Simulation summary

Formula; Space group; Case; Functional; Remark; Result
V_O–2H complex near the o-HfO2(100)/a-SiO2 interface; -; in orthorhombic HfO2, 0.7 Å from interface 1; DFT-HSE06; one site in one model; total spin magnetisation in charge state 0 0.00 μ_B
luzonite Ga0.75Al0.25As; -; potassium-for-gallium substitution (KGa), alloy with an ordered atomic arrangement; DD-RSH-CAM; a charge may not be stable; "(-/0) CTL above the VBM 0.66 eV; (-/0) CTL below the CBM 1.23 eV; (2-/-) CTL above the VBM 0.84 eV; (2-/-) CTL below the CBM 1.05 eV"
orthorhombic Hf0.5Zr0.5O2 between TiN(111) electrodes with 5.6 more O per nm²; -; "O atom (bonded to 2 Hf at 2.02 to 2.15 Å and 1 Zr at 2.03 Å; 3.1 Å from the defect's centre; 4.2 Å into the orthorhombic Hf0.5Zr0.5O2 from the electrode's outer plane that the polarization points away from) at Si on Zr's site (3.2 Å into the orthorhombic Hf0.5Zr0.5O2 from the electrode's outer plane that the polarization points away from) in a stack"; LAK ΔSCF on r2SCAN geometries; "atoms' shifts narrowly missed their lab check; one small model of the interface; the oxide has a head-to-head domain wall; the shift's zero is unsure by a few tenths of an eV"; O 1s binding-energy shift relative to the defect-free orthorhombic Hf0.5Zr0.5O2 mean line, 3–5.5 Å from the metal interface -0.59 eV
hydroxylated β-Ga2O3(010), with 5.8 terminal OH and 5.8 bridging OH per nm²; -; "surface Ga atom (bonded to 5 O, and to O of the adsorbate; 1.8 Å below the adsorbate-free surface's top heavy atom) beside the adsorbed product of the step O-GaEt2* + N2O → O-GaEt(OEt)* + N2 (earlier: GaEt3 binds at O-H and loses Et as C2H6), coverage 0.73 per nm²"; r2SCAN on r2SCAN+rVV10 geometries; the product may have lower forms; "initial-state Bader charge of Ga (no core hole) 1.99 e; atoms-in-molecules (AIM) charge on Ga with the core vacancy present and its charge counted 2.40 e"
a-HfO2 (6.7 OH/nm²); -; "C atom (bonded to H and 2 C; one of 5 alike) of intact adsorbed benzaldehyde, surface coverage 0.84 nm⁻²"; PBEsol ΔSCF on r2SCAN+rVV10 geometries; "not checked against measurements; one small patch, and a learned potential made the glass; less sure, as electrons probably drifted into a level that the hole pulls down"; core-level C 1s binding-energy shift (relative to C bonded to H and 2 C in gaseous benzaldehyde, a mean over 5 such atoms) -0.83 eV
amorphous In-Zn-O with In:Zn = 1:5; -; Zn atom (bonded to 5 O at 1.99 to 2.14 Å), pristine, quenched model 4; r2SCAN with semicore states; "such values missed their lab check; a learned potential made the glass"; ⁶⁷Zn NMR quadrupolar coupling parameter C_Q -9.6 MHz
scandium trialuminide; Pm-3m, #221; randomly distributed substitutional Ge on Al sites, 8% of Al sites, equivalent to 5.8 per 100 total lattice sites; r2SCAN on PBEsol geometries; -; density of states at the Fermi level 0.33 states/(eV atom)
N vacancy near the interface of SiO2 on the polar faces of GaN; -; 3.9 Å into the GaN from interface 1, the Ga face, (0001), of GaN against SiO2, total charge +1, reaction: the N vacancy + H2 → 2 H on its cations; HISS + transition-state theory with a kT/h prefactor; "one path at one site in one model; the H2 is bound to the site; the products have a lower arrangement; not checked against measurements"; "base-10 logarithm of the reverse rate constant (s⁻¹) including zero-point energy at 125 °C -15.0; base-10 logarithm of the reverse rate constant (s⁻¹) including zero-point energy at 400 °C -3.4"
Si-doped 2H-MoS2 (P63/mmc) with 2.08% of S sites substituted (7.7×10²⁰ cm⁻³); -; ordered uncharged dopants in a bulk layered crystal, r2SCAN+rVV10-optimized lattice of the undoped material, spin-orbit effects ignored; LAK on r2SCAN+rVV10 geometries; "not checked against measurements; one dopant per cell can't show mixed charge states"; number of delocalized host-band carriers per dopant atom 0.00
o-phase Hf0.5Zr0.5O2(100) on an amorphous SiO2 layer; -; "O vacancy with added 2 H (charge +4; 0.7 Å into the amorphous SiO2 from the interface; nearest its centre are O at 1.1 Å, Si at 1.5 Å and O at 1.6 Å) in a stack"; PBEsol on HSE06 geometries; "atoms' shifts narrowly missed their lab check; one small model of the interface; the alloy is an ordered stand-in; the passivant doesn't stay bonded at the defect"; "defect-induced initial-state O 1s core-level shift for one atom 1.1 Å from the defect center 1.72 eV; defect-induced initial-state Si 2p core-level shift for one atom 1.5 Å from the defect center 1.92 eV; defect-induced initial-state O 1s core-level shift for one atom 1.6 Å from the defect center 2.38 eV; defect-induced initial-state Si 2p core-level shift for one atom 2.1 Å from the defect center 1.42 eV; defect-induced initial-state Zr 3d core-level shift for one atom 2.2 Å from the defect center 1.81 eV; defect-induced initial-state O 1s core-level shift for one atom 2.5 Å from the defect center 2.35 eV"
interstitial hydrogen in amorphous indium gallium zinc oxide (In:Ga:Zn = 3:2:1); -; model 3 (174 atoms/cell); r2SCAN + transition-state theory; "a learned potential made the glass; the activation energy is too high, to judge by measurements"; base-10 logarithm of the diffusivity prefactor D_0 in cm²/s in the +1 charge state, 100–400 °C -0.6
titanium monosilicide; Pnma, #62; vacancy-mediated migration of nickel, replacing silicon, paired with a silicon vacancy, with b < c < a; PBEsol on r2SCAN geometries; not checked against measurements; vacancy–solute binding energy, positive for attraction 0.11 eV
(110)-oriented GaSb with a clean surface; -; "etch step (*Cl)(*SbH)GaCl2 → the surface without it + GaCl3(g) (GaCl3 leaving; once the site has reacted with 3 HCl), A = 1.58 nm² per surface cell"; rev-vdW-DF2//r2SCAN+rVV10; not checked against measurements; net reaction energy after product desorption 1.25 eV
a free-standing (011) film of 12 cation layers cut from polar orthorhombic (Pca21) Hf0.5Zr0.5O2; -; polar axis c, Hf and Zr in alternate planes, 1×2 cell, with 1 × (O²⁻ added on the positive face and O²⁻ taken off on the negative face) per 75 Å² cell; one-shot HSE06 on r2SCAN+rVV10 orbitals and geometries; "not checked against measurements; the bare film is only metastable"; "formation energy per surface charge pair, referenced to the bare film (negative values are favorable) -3.017 eV; Δ(E_vac − E_VBM) relative to the bare film (bulk VBM, mean of the two faces) -0.13 eV"
bare monoclinic ZrO2(-111); -; ordered monolayer of the sulfonic acid C4H10O3S (R-SO3H → RSO3* + H*, R = butyl, H* on a surface anion), 2.25 molecules per nm², 1 per cell; rev-vdW-DF2; this kind of calculation missed its lab check; coating thickness t (highest atom of the surface before coating to highest atom of the monolayer, H ignored) 3.3 Å
ferroelectric lithium niobate; -; palladium interstitial (Pd_i); G0W0@r2SCAN + r2SCAN relaxation energies; "a lower state may be missing; less sure for a partly filled d or f shell; an unsure finite-size correction; a charge may not be stable; the host's gap is unsure; the guest may have taken a host atom's site; not converged with the cell's size; not checked against measurements"; (3+/4+) CTL above the VBM 2.46 eV
amorphous form of In2O3; -; "O atom (bonded to 4 In; 2.69 Å from the defect) at an O vacancy holding one H (charge +1; as H on metal; the missing O was bonded to 4 In; nearest metals In at 2.0 Å, In at 2.1 Å, In at 2.2 Å, In at 2.9 Å and In at 3.5 Å)"; LAK on r2SCAN geometries; "such values missed their lab check; a learned potential made the glass"; ¹⁷O quadrupolar coupling constant C_Q 2.89 MHz
O migration toward the interior of RhAl at its Al/Rh-terminated (110) facet; -; 1.3 O atoms per nm², from the lowest-energy adsorption site to the lowest-energy subsurface site at depth ≤ 2.15 Å; r2SCAN+rVV10 on rescaled rev-vdW-DF2 geometries; not checked against measurements; overall barrier height excluding zero-point energy 3.68 eV
tetragonal barium titanate; -; manganese interstitial (Mn_i); DFT-HSE06; "the perfect host is probably unstable at 0 K; a lower state may be missing; this method missed its lab check on levels"; "zero-phonon transition energy for hole capture by the q = +2 defect 2.78 eV; Franck-Condon shift d_FC for capture of a hole by a center of charge +2 0.54 eV; avg. phonon energy (h⁺ capture at q = +2) 74 meV; lower bound on the Huang–Rhys factor S for hole capture in charge state +2 7.3; classical barrier for nonradiative hole capture in charge state +2 2.33 eV; vertical emission energy for radiative hole capture by the +2 state 2.24 eV"
amorphous In-Zn-O with In:Zn = 5:1; -; "O atom (of a hydroxyl; neighbours Zn at 2.07 Å (which has 4 O), In at 2.14 Å (5 O); H at 0.994 Å; 0.99 Å from the defect) at interstitial H (charge -1; as a hydroxyl; nearest metals Zn at 2.5 Å, In at 2.6 Å, In at 2.9 Å, In at 2.9 Å and In at 3.0 Å)"; HSE06 ΔSCF on r2SCAN geometries; "a learned potential made the glass; it may ionize in a larger cell; metals trap two of the electrons, and in HSE06 such forms are almost never as stable as charge +1; without the cell's charged background, about 0.2 eV higher per unit of positive charge"; ΔE_B(O 1s) with respect to the pristine-film O average 0.80 eV
antipolar orthorhombic (Pbca) ZrO2 with Tm on 12.5% of the cation sites and compensating vacancies on 3.12% of the O sites; -; stress-free, one quasi-random Zr28Tm4O62 cell; r2SCAN+rVV10; not checked against measurements; "min(a_pc, b_pc, c_pc) 5.087 Å; second-longest pseudocubic lattice parameter 5.130 Å; longest pseudocubic lattice constant 5.255 Å"
amorphous oxide with a metal composition of In:Ga:Zn = 1:4:1; -; O atom (bonded to 1 In and 2 Ga at 1.83 to 2.08 Å), pristine, quenched model 7; r2SCAN with semicore states; "such values missed their lab check; a learned potential made the glass"; ¹⁷O quadrupolar coupling constant C_Q 5.10 MHz
hexagonal germanium dioxide; -; yttrium–hydrogen defect pair (Y_Ge–H_i), charge 0, C1 symmetry, local vibrational mode: the highest of 4, mainly a stretch of O-H; DFT-r2SCAN; -; "change in harmonic wavenumber upon deuteration at the defect's H site -933.8 cm-1; ν(H)/ν(D) (harmonic, H → D at the defect) 1.373; harmonic isotopic shift on replacing ¹⁶O with ¹⁸O at a site 0.98 Å from the defect's H -11.4 cm-1"
unfunctionalized NiAl(110); -; ordered monolayer of the alcohol C12H26O (R-OH → RO* + ½ H2, R = dodecyl), molecules packed at 4.33 per nm², 1 to a cell; optB88-vdW on rev-vdW-DF2 geometries; "this kind of calculation missed its lab check; such changes were mostly too negative; noisy by about 0.05 eV"; work function change upon coating -1.89 eV
cadmium telluride; -; vacancy–hydrogen defect pair (V_Te–H_i), charge -1, C2v symmetry, local vibrational mode: the 3rd highest of 3, a bend or wag of H across its bonds to Cd and Cd; DFT-r2SCAN; the cell may be too small; "change in harmonic wavenumber upon deuteration at the defect's H site -140.2 cm-1; ν(H)/ν(D) (harmonic, H → D at the defect) 1.409"
clean (100)-oriented MgO surface; -; "surface O atom (bonded to 5 Mg, and to W of the adsorbate; 0.3 Å above the adsorbate-free surface's top heavy atom) beside the adsorbed product of the step WF6 → WF5* + F*, surface coverage 0.71 nm⁻²"; HSE06 ΔSCF on r2SCAN+rVV10 geometries; "its lab check passed, but had no case like this; the product may have lower forms"; "BE(O 1s) relative to E_vac of the surface prior to adsorption (single-line experimental calibration) 534.23 eV; XPS chemical shift of O 1s from the substrate component 0.53 eV"
the aqueous cleavage of the Ge-Ge bond of Ge(OH)3-GeH3 (a cluster model of germanium) by water (helped by H3PO4); -; 3 further explicit waters, etchant at 1 mol/L, associative path; ωB97M-V/SMD//B3LYP-D4; "this method missed its lab check; ωB97M-V's barriers for Ge and SiGe are far above those from measured etch rates"; "gas-phase electronic energy component of the Gibbs free energy of activation at 25 °C 57.1 kJ/mol; ΔΔG‡_solv (continuum model, 25 °C) 42.3 kJ/mol; ΔZPE term of the free-energy barrier ΔG‡ at 25 °C 1.1 kJ/mol; thermal enthalpy term ΔH‡_therm of the Gibbs energy of activation at 25 °C -5.3 kJ/mol; entropy term (-TΔS) of the free energy barrier at 25 °C 66.9 kJ/mol"
pristine (1-102) face of the α polymorph of Al2O3; -; ordered monolayer of C6H6O (R-OH → RO* + H*, R = phenyl, H* on a surface anion), molecules packed at 2.74 per nm², 2 to a cell; optB88-vdW on rev-vdW-DF2 geometries; "this kind of calculation missed its lab check; such changes were mostly too negative"; Φ_coated − Φ_uncoated (step in E_vac at zero band bending) -0.39 eV
amorphous InGaZnO4 with 6.9 OH per nm²; -; "band of the Ga-O stretch of OH bonded to Ga and W (mixed with the antisymmetric W-F stretch of F bonded to W; Ga-F stretch of F bonded to Ga and W; one mode per cell) at the reacting site after the step O-H* + WF6 → O-WF5* + HF, 1.2 nm² cell"; r2SCAN+rVV10; "one small patch, and a learned potential made the glass; the product may have lower forms"; "mean length of the bonds involved in the stretch 1.967 Å; Cartesian spring constant between the bonded atoms along the internuclear axis 6.4 eV/Å²; weight of the assigned motion in the band 33 %"
gaseous NbF5(PMe3); -; name: pentafluoro(trimethylphosphine)niobium; ωB97M-V//ωB97X-D3(BJ); -; "proportion of Nb 4d character in the extra electron's orbital in the optimised anion structure 70 %; proportion of F 2p character in the extra electron's orbital in the optimised anion structure 20 %; proportion of the additional electron's orbital in the relaxed negative ion not described by the free atoms' occupied shells 9 %; root-mean-square (RMS) radius of the orbital occupied by the extra electron in the geometry-optimized anion 1.4 Å"
Ge/Ce-codoped ZrO2 in the antipolar Pbca phase, 6.25 cation% Ge and 6.25 cation% Ce; -; fully relaxed, single Zr28Ge2Ce2O64 SQS; DFT-PBEsol; not checked against measurements; "min(a_pc, b_pc, c_pc) 5.040 Å; second-longest pseudocubic lattice parameter 5.082 Å; longest pseudocubic lattice constant 5.239 Å"
reaction H2* → 2 H* on Al-terminated Al3Ti(110) precovered with 8.6 CH3 per nm²; -; lateral cell area: 1.4 nm²; optB88-vdW//rev-vdW-DF2; "not checked against measurements; the surface itself rearranges; the layer rearranges into a lower form than its reference; the layer has a lower arrangement that the search missed; the layer is metastable"; ΔE_r (each adsorbed species calculated separately) -0.44 eV